transition-state theory on r2SCAN+rVV10 (no better than guessing on published processes) run on pristine W(110) compared to a-SiO2 with a surface OH density of 4.1 per nm², initial uptake of dichlorobis(cyclopentadienyl)hafnium with no inhibitor, partial pressure of the precursor: 10 Pa (remark: this method missed its lab check on sticking probabilities; first steps on ideal surfaces, not a film's selectivity; one patch of a glass that a learned potential made; the reference surface relaxed to a lower form; the slab has a lower form; this approach missed its lab check on selectivity; uptake on SiO2 may be too low; uptake on W(110) may be too high) finished: log10 uptake rate on W(110) minus log10 uptake rate on SiO2 at 250 °C = 3.0, log10 uptake rate on W(110) minus log10 uptake rate on SiO2 at 350 °C = 3.6